First-principles data

crystal, symmetry, case, functional, remark, result
"In-Ga-Zn oxide (amorphous, 4:1:1 metal atomic ratio)", -, "O atom (bonded to 3 In; 3.98 Å from the defect) at interstitial H (charge -1; as H on metal; nearest metals In at 1.8 Å, In at 3.1 Å, In at 3.4 Å, In at 3.5 Å and In at 3.5 Å)", r2SCAN, "not checked against measurements; a learned potential made the glass; usually not the lowest form at this charge; without the cell's charged background, about 0.2 eV higher per unit of positive charge; with the core hole its sign may differ", initial-state O 1s core-level binding energy shift relative to the O average in the defect-free film -0.61 eV; change in the atom's initial-state O 1s binding energy on introducing the defect -0.07 eV
the reaction RuCp2* → Ru(Cp)* + (Cp)* on Ru(10-15) precovered with 1.8 (Cp) per nm², -, 1.69 nm² cell, optB88-vdW//rev-vdW-DF2, the same calculation in rev-vdW-DF2 missed its lab check on clean surfaces' barriers; it binds differently on the clean surface, difference in gas-referenced transition-state energy between the covered and clean surfaces (covered − clean) 0.71 eV
zinc-blende InP, F-43m, "P on In's site next to P on In's site, charge -2, C1 symmetry, local vibrational mode: the 10th highest of 10 found about its light atoms, shared by the defect's P and P, in a phonon gap", r2SCAN, further local modes may be missing, fraction of the mode's kinetic energy on one of the two P atoms of the defect 0.37; E_kin(atom)/E_kin(mode) for the other of the two P atoms in the defect 0.17; E_kin(atom)/E_kin(mode) for one P at 2.23 Å from the defect P 0.14; E_kin(atom)/E_kin(mode) for one P at 2.22 Å from the defect P 0.09; E_kin(atom)/E_kin(mode) for one P at 2.25 Å from the defect P 0.06; E_kin(atom)/E_kin(mode) for one P at 2.17 Å from the defect P 0.04
"initially bare Ir(100), after adsorbing 6.8 O per nm²", -, 1.18 nm² cell, rev-vdW-DF2//r2SCAN+rVV10, r2SCAN+rVV10 missed its lab check on level shifts, work function 6.43 eV; work function change upon surface modification 0.63 eV
HfZrO4, Pc, "Sc on Hf's site next to W on Hf's site, polar orthorhombic phase, Hf and Zr in alternate (001) planes, charge 0, spin 1/2, about C1 symmetry, nucleus: O with 1 W at 1.94 Å, 1 Hf at 2.23 Å and 1 Zr at 2.23 Å, 1.94 Å from the atom with the most spin", HSE06, -, "¹⁷O isotropic hyperfine coupling constant 0.01 MHz; axial component of the ¹⁷O hyperfine tensor, (A∥ − A_iso)/2 -9.13 MHz; nuclear quadrupole coupling constant of ¹⁷O 3.97 MHz; EFG asymmetry parameter η 0.28; N↑ − N↓ in the atom's Voronoi cell 0.059 electrons; atomic p spin population ρp (PAW sphere) 0.025 electrons"
amorphous In-Ga-Zn oxide (In:Ga:Zn = 1:1:2), -, "In atom (bonded to 4 O; to 5 O without the defect; 2.14 Å from the defect) at an O vacancy holding one H (charge -1; as H on metal; the missing O was bonded to 2 In and 2 Zn; nearest metals Zn at 1.7 Å, Zn at 2.0 Å, In at 2.1 Å, In at 2.1 Å and In at 3.1 Å)", r2SCAN, "such values missed their lab check, which had only other elements; a learned potential made the glass; it may ionize in a larger cell; metals trap two of the electrons, and in HSE06 such forms are almost never as stable as charge +1", C_Q(¹¹⁵In) -185 MHz; EFG asymmetry parameter η 0.43
In2O3 in the amorphous phase, -, "O atom (bonded to 4 In; to 3 In without the defect; 3.82 Å from the defect) at interstitial H (charge -1; as a hydroxyl; nearest metals In at 2.5 Å, In at 2.6 Å, In at 2.8 Å, In at 2.9 Å and In at 3.3 Å)", r2SCAN, "not checked against measurements; a learned potential made the glass; it may ionize in a larger cell; metals trap two of the electrons, and in HSE06 such forms are almost never as stable as charge +1; without the cell's charged background, about 0.2 eV higher per unit of positive charge; with the core hole its sign may differ", initial-state O 1s core-level binding energy shift relative to the O average in the defect-free film -0.48 eV; change in the atom's initial-state O 1s binding energy on introducing the defect -0.25 eV
zinc-blende gallium(III) phosphide, F-43m, "Te_P–Si_Ga complex, charge 0, C3v symmetry, local vibrational mode: the highest of 3, 2-fold degenerate", PBEsol at r2SCAN's lattice, -, vibrational wavenumber in the harmonic approximation using a cell with 64 sites and a single k point 441 cm⁻¹
hexagonal gallium(III) nitride, -, "Zn_Ga–Li_Ga complex, charge -1, spin 1, about Cs symmetry, nucleus: Ga with 4 N at 1.92 to 1.95 Å, 1.95 Å from the atom with the most spin", HSE06, the isotropic part lacks core polarization, ⁶⁹Ga isotropic hyperfine coupling -48.2 MHz; axial hyperfine coupling constant b of ⁶⁹Ga (with A∥ = a + 2b) 1.25 MHz
one fluorine atom introduced into the amorphous Ti42Si8N50 structure, -, "average over structural models, each at its lowest-energy site", r2SCAN, "a most stable site has a host atom moved to another place, and a lower one may have been missed; a learned potential made the glass", CN of F 3
4H-silicon carbide, -, "point defect Pd_Si, 4H structure, h site of the Si sublattice, defect charge +2, scattering by free carriers omitted, mean over directions", r2SCAN + T-matrix and Boltzmann transport, this method missed its lab check on dopants that give free carriers; the defect's scattering is probably a little low, critical defect density nc for a 10% loss of lattice thermal conductivity (LTC) at room temperature 1.3e+18 cm⁻³; critical defect density nc for a 50% loss of lattice thermal conductivity (LTC) at room temperature 4.7e+19 cm⁻³
elementary step Si2H6(ads) + Br(ads) → SiH3SiH2(ads) + HBr(ads) on tetragonal WSi2(112) (Si termination) precovered with 6.4 Br nm⁻², -, A = 1.24 nm², rev-vdW-DF2, "the layer has a lower arrangement that the search missed; the surface itself rearranges; the layer rearranges into a higher form than its reference, and a lower one may exist", "Si-H separation at the saddle point for the dissociating bond 1.70 Å; H-Br bond length in the transition state (forming bond) 1.98 Å; ν‡ (magnitude of the imaginary frequency, fixed slab) 549 cm⁻¹; transition-state net Bader charge of the adsorbate -0.43 e; E_ZPE(TS) − E_ZPE(IS) -0.08 eV"
unsupported 6-cation-layer (001) slab cleaved from ferroelectric o-ZrO2 (Pca21), -, "polar axis [001], 1×2 slab with 2 OH⁻ added to the positively poled face and 2 H⁺ to the negatively poled face, 2 Zr replaced by In and 1 O removed per 53 Å² cell, In in the outermost cation layer of the positively poled face", r2SCAN+rVV10, not checked against measurements; includes a lasting rearrangement of the host, mean CN_eff(In) 4.7; average In bond length 2.128 Å; mean Bader charge qB of indium 1.92 e; shortest In–In distance 3.65 Å; smallest separation between indium and a vacant oxygen site 2.46 Å; change in bond vectors far from the dopant atoms (mean) 0.02 Å
post-reactive complex in the gas-phase reaction of Ni(CH2CHCH2)2 with HBr to give Ni(CH2CHCH2)Br and CH3CHCH2, -, singlet state, PW6B95-D3(BJ)//ωB97X-D3(BJ), not checked against measurements, H − H(separated reactants) at 298 K -125.2 kJ/mol
"N-substituted Si3Ge (P-4m2, 0.694% of Si atoms replaced, dopant density 2.5×10²⁰ cm⁻³)", -, "ordered alloy, supercell with periodic neutral dopants, site neighbouring 4 Si, lattice constants from r2SCAN for the undoped host, m site, no spin-orbit", r2SCAN, not checked against measurements, total spin moment per impurity 1 μB; on-site magnetic moment of nitrogen 0.05 μB; moment carried by the atoms neighbouring nitrogen 0.24 μB
ferroelectric LN, R3c, point defect F_i, r2SCAN with HSE06 band edges, a lower state may be missing; the guest may have taken a host atom's site; the carriers may be the host's own; a charge may not be stable; the host's gap is unsure; the carriers probably lie mostly on the host's atoms, transition level ε(+4/+3) measured from the VBM 0.84 eV; transition level ε(+4/+3) measured down from the CBM 4.19 eV
"hydroxylated monoclinic HfO2(-111), with 2.3 terminal OH and 2.3 bridging OH per nm²", -, "reaction OH* + N2H4 → NHNH2* + H2O (surface group's replacement), 1.31 nm² cell", r2SCAN+rVV10, -, "post-step minus pre-step surface dipole moment per cell (outward positive, any released gas excluded) 0.47 e Å"
amorphous Ga-Zn mixed oxide with a molar Ga-to-Zn ratio of 1:1, -, "O atom (bonded to 3 Ga; 3.47 Å from the defect) at interstitial H (charge -1; as a hydroxyl; nearest metals Ga at 2.3 Å, Zn at 2.4 Å, Zn at 2.6 Å, Zn at 2.7 Å and Zn at 2.9 Å)", r2SCAN, such values missed their lab check; a learned potential made the glass; metals trap two of the electrons, C_Q (e²qQ/h) of ¹⁷O 5.32 MHz; EFG asymmetry parameter η 0.35
hexagonal beryllia (BeO), P63mc, "wurtzite, (0001)[1-100] shear, all other stress components relaxed", RPBE, -, Cauchy shear stress at 21% shear strain 22.2 GPa; Cauchy shear stress at 24.5% shear strain 23.9 GPa; Cauchy shear stress at 28% shear strain 24.9 GPa; Cauchy shear stress at 29.1% shear strain 25.1 GPa; Cauchy shear stress at 29.8% shear strain 25.1 GPa; Cauchy shear stress at 30.6% shear strain 24.7 GPa
hexagonal molybdenum phosphide (MoP), P-6m2, "vacancy-mediated Rh diffusion, at a Mo lattice site with a paired Mo vacancy, rich limits bounded by the pure elements or by spontaneously forming vacancies, no competing compounds included", RPBE on r2SCAN geometries, the same calculation in r2SCAN missed its lab check; diffusion in real samples may be far faster, "Ea for diffusion, equilibrium cv, Mo-rich 5.51 eV; Ea for diffusion, equilibrium cv, P-rich 4.25 eV"
HfF4 surface with (-111) orientation, -, "reaction HfH2* + F* + SiH4(g) → HfH3* + SiH3F(g) at a top Hf atom (originally bonded to 6 F), cell area 1.78 nm²", r2SCAN+rVV10, not checked against measurements, reaction energy ΔE for taking up the ligand 0.92 eV
α-cristobalite SiO2(101) with 4.9 single silanols per nm², -, "reaction O-SiH2(NEt2)* + NH3 → O-SiH(NH2)(NEt2)* + H2 (co-reactant's ligand exchange; following O-H* + SiH2(NEt2)2 → O-SiH2(NEt2)* + HNEt2; the grafted Si is bonded to one O of the surface), 1.63 nm² cell", r2SCAN+rVV10, charges from the smooth valence density, Bader charge on the reacting O atom in the transition state -1.48 e; Bader charge on the reacting Si atom in the transition state 2.94 e; Bader charge on the reacting N atom in the transition state -1.50 e
Cu(111) (clean surface), -, "surface Cu atom (bonded to 9 Cu, and to F of the adsorbate; 0.1 Å above the adsorbate-free surface's top heavy atom; one of 2 alike) beside intact adsorbed GaF3, θ = 1.14 nm⁻²", PBEsol ΔSCF on r2SCAN+rVV10 geometries, "its lab check passed, but had no case like this", "Cu 2p3/2 binding energy (referenced to the Fermi level, calibrated to one measured line) 932.35 eV; Cu 2p3/2 chemical shift referenced to the substrate's own Cu 2p3/2 line -0.46 eV"
"Ge(100)-(2×1), with one OH and one H on each dimer, and every OH on the same side of the row", -, "band of the bend of OH bonded to Ge (the higher in wavenumber of 2 such; one mode per cell) at the reacting site after the step O-H* + Hf(NEtMe)4 → O-Hf(NEtMe)3* + HNEtMe, 1.3 nm² cell", rev-vdW-DF2, not checked against measurements; the product may have lower forms, infrared intensity per cell for polarization perpendicular to the surface 10 km/mol
cubic BN (F-43m) with Be on 1.56% of the B sites (1.3×10²¹ cm⁻³), -, "periodic array of neutral dopants, at the undoped r2SCAN lattice, no spin-orbit coupling", TASK on r2SCAN geometries, not checked against measurements, EV − EF (undoped host with the same number of holes in jellium) 0.207 eV
Pca2₁ HfO2 with Sc on 6.25% and V on 6.25% of the cation sites, -, "cell and ions relaxed to zero stress, single Hf28Sc2V2O64 SQS cell, single-domain state, 1 along the long axis, 3 along P measured from the fluorite phase", HSE06, not checked against measurements, stiffness coefficient C44 78 GPa; stiffness coefficient C55 49 GPa; stiffness coefficient C66 91 GPa
β-gallia, -, "Mg_Ga–Mg_Ga complex, charge 0, spin 1, on the Ga site with 4 O at a mean 1.84 Å and the Ga site with 6 O at a mean 2.00 Å, about C1 symmetry, nucleus: O with 2 Ga at 1.90 to 2.05 Å and 1 Mg at 1.99 Å, 3.17 Å from the atom with the most spin", r2SCAN on HSE06 geometries, in a test radical the isotropic part was over 25% off the all-electron value, "¹⁷O isotropic hyperfine coupling constant -46.8 MHz; axial component of the ¹⁷O hyperfine tensor, (A∥ − A_iso)/2 -48.5 MHz"
"fluorinated monoclinic ZrO2(001), with 7.5 bridging F per nm²", -, "recoil ejection of ZrF2 from the surface, kick along the outward normal to the group ZrF2 as a whole with ligands that it shared with its neighbours, which has 4 Zr-O and 2 F-Zr bonds to the surface and whose Zr lies 1.14 Å below the highest atom, 1.07 nm² cell at 0 K, one trajectory after a recoil of 13.88 eV, the departing fragment being the kicked atoms with any ligands that hung on them, less any that have broken away", r2SCAN molecular dynamics, -, retarding force on the leaving fragment at 13.13 fs 6.30 eV/Å; retarding force on the leaving fragment at 24.28 fs 5.20 eV/Å; retarding force on the leaving fragment at 39.28 fs 3.85 eV/Å; retarding force on the leaving fragment at 56.26 fs 2.91 eV/Å; retarding force on the leaving fragment at 76.46 fs 3.91 eV/Å; retarding force on the leaving fragment at 102.79 fs -0.63 eV/Å
"In-Ga-Zn oxide (amorphous, 1:2:1 metal atomic ratio)", -, "O atom (bonded to 1 In, 1 Ga and 1 Zn; 2.40 Å from the defect) at interstitial H (charge +1; as a hydroxyl; nearest metals In at 2.6 Å, Zn at 2.7 Å, In at 2.8 Å, Zn at 2.9 Å and In at 3.0 Å)", r2SCAN, "such values missed their lab check; a learned potential made the glass; the sign means little, as η is near 1", C_Q (e²qQ/h) of ¹⁷O -3.46 MHz; EFG asymmetry parameter η 0.99
C interstitial near the nitrided SiO2–4H-SiC(11-20) interface, -, "interface 2, 0.9 Å deep in a-SiO2, charge +2 bonded to 1 N, charge -2 bonded to 1 H + 1 O + 2 Si", TASK, one site in one model; the defect moves or rebonds away from this site; the same calculation in HSE06 missed its lab check, effective correlation energy U_eff at charge state 0 2.37 eV
isolated In adatom on H-terminated Si(100)-(2×1) (one H per dimer atom), -, -, r2SCAN+rVV10, -, "distance to the closest H atom at the transition state for the easiest surface hop 2.58 Å; adatom height at the transition state of the easiest hop, relative to the clean surface's outermost atom -0.70 Å; Bader charge at the saddle point for the most favorable hop 0.41 e; absolute value of the Hirshfeld-projected spin moment on the adatom, easiest-hop TS 0.27 μB"
"bare, distorted (100) surface of cubic TaN", -, "C atom (bonded to H and 2 C, and to Ta of the surface; C-C 1.52 Å, C-surface Ta 2.27 Å) of intact adsorbed Ru(EtCp)2, θ = 0.65 nm⁻²", r2SCAN ΔSCF on r2SCAN+rVV10 geometries, "not checked against measurements; the thin slab distorts; the surface is metastable, as it has a lower form; a lower magnetic state wasn't used; partly dissociated, with a bond stretched by over 18%; the slab is probably too thin, so it may be 0.4 eV off; a bond of the surface opens", "EB(C 1s) + Φ(adsorbate-free surface) − EB(C 1s of C bonded to H, 2 C and Ru in gaseous Ru(EtCp)2, heavy neighbors at 1.43, 1.43 and 2.18 Å) -2.89 eV; initial-state part of the C 1s shift (relative to C bonded to H, 2 C and Ru in gaseous Ru(EtCp)2, 1.43, 1.43 and 2.18 Å from its heavy neighbours, after adding the adsorbate-free surface's work function) -0.78 eV; final-state (screening) part of the C 1s shift (relative to C bonded to H, 2 C and Ru in gaseous Ru(EtCp)2, 1.43, 1.43 and 2.18 Å from its heavy neighbours, after adding the adsorbate-free surface's work function) -2.11 eV"